DFT results

Formula; Symmetry; Method; Result
rhombohedral Ca9MnO8(AsO4)2; R-3m, no. 166; the spin-polarised Bethe-Salpeter equation (on G0W0's levels from HSE06); lowest d-d exciton energy (BSE) 2.74 eV
rhombohedral ZnCN2; R-3m, no. 166; r²SCAN; "ρ 4.13 g cm⁻³; ΔE vs. competing phases 52 meV/atom; atomization energy per atom 4.76 eV per atom"
orthorhombic Cu2SiS3; Cmc21, no. 36; HSE06; mean atomic volume 17.9 Å³ per atom
TlAlW2O8; P-3m1; r2SCAN+rVV10; net spin moment 0.00 Bohr magnetons per atom